Simulation summary

formula	system	functional	remark	adsorption energy (negative if bound) [eV]
SiMe2(NMe2)2 adsorbed on fluorinated monoclinic HfO2(001), with 7.6 bridging F per nm²	coverage 0.95 per nm², intact	RPBE-D3//r2SCAN+rVV10	not checked against measurements; one of several forms of this termination; the surface is metastable, as it has a lower form	-1.06